Simulation summary

| formula | case | functional | remark | result |
|---|---|---|---|---|
| a-InGaZnO4 | Zn atom (bonded to 4 O and 1 H; to 4 O without the defect; 1.74 Å from the defect) at interstitial H (charge -1; as H on metal; nearest metals Zn at 1.6 Å, Zn at 1.7 Å, Ga at 2.5 Å, Ga at 2.8 Å and In at 3.5 Å) | HSE06 on r²SCAN geometries | such values missed their lab check; a learned potential made the glass; usually not the lowest form at this charge; includes a lasting rearrangement of the glass | nuclear quadrupole coupling constant C_Q of ⁶⁷Zn 27.4 MHz |
| amorphous InZnO_x (In/Zn = 1/3) | Zn atom (bonded to 4 O; 2.45 Å from the defect) at an O vacancy holding one H (charge -1; as H on metal; the missing O was bonded to 1 In and 3 Zn; nearest metals Zn at 1.5 Å, Zn at 1.7 Å, Zn at 1.8 Å, Zn at 2.6 Å and Zn at 2.9 Å) | HSE06 on r²SCAN geometries | such values missed their lab check; a learned potential made the glass; metals trap two of the electrons, and in HSE06 such forms are almost never as stable as charge +1 | nuclear quadrupole coupling constant C_Q of ⁶⁷Zn 10.6 MHz |
| amorphous In-Ga-Zn oxide (In:Ga:Zn = 3:1:1) | Zn atom (bonded to 4 O at 1.89 to 2.17 Å), defect-free, quenched sample 3 | HSE06 on r²SCAN geometries | such values missed their lab check; a learned potential made the glass | nuclear quadrupole coupling constant C_Q of ⁶⁷Zn 32.8 MHz |
| amorphous In-Ga-Zn-O (In:Ga:Zn = 1:3:2) | Zn atom (bonded to 4 O at 1.88 to 2.07 Å), quenched sample no. 1, free of defects | LAK on r²SCAN geometries | such values missed their lab check; a learned potential made the glass | nuclear quadrupole coupling constant C_Q of ⁶⁷Zn -22.6 MHz |
| amorphous In-Ga-Zn-O (In:Ga:Zn = 1:1:4) | Zn atom (bonded to 4 O; 2.03 Å from the defect) at an O vacancy (charge +2; the missing O was bonded to 2 In, 1 Ga and 1 Zn; nearest metals In at 1.9 Å, Zn at 2.0 Å, Ga at 2.4 Å, In at 2.6 Å and Zn at 3.2 Å) | r²SCAN | such values missed their lab check; a learned potential made the glass | nuclear quadrupole coupling constant C_Q of ⁶⁷Zn 36.5 MHz; electric-field-gradient (EFG) asymmetry η 0.57 |
| amorphous In-Ga-Zn oxide (In:Ga:Zn = 3:1:2) | Zn atom (bonded to 4 O at 1.92 to 2.03 Å), defect-free, quenched sample 7 | HSE06 on r²SCAN geometries | such values missed their lab check; a learned potential made the glass | nuclear quadrupole coupling constant C_Q of ⁶⁷Zn 18.3 MHz |
| amorphous In-Ga-Zn-O (In:Ga:Zn = 1:3:6) | Zn atom (bonded to 4 O; 3.90 Å from the defect) at an O vacancy holding one H (charge +1; as H on metal; the missing O was bonded to 2 Ga and 2 Zn; nearest metals Ga at 1.8 Å, Ga at 2.3 Å, Zn at 2.3 Å, Zn at 2.5 Å and Zn at 3.2 Å) | LAK on r²SCAN geometries | such values missed their lab check; a learned potential made the glass | nuclear quadrupole coupling constant C_Q of ⁶⁷Zn -33.7 MHz |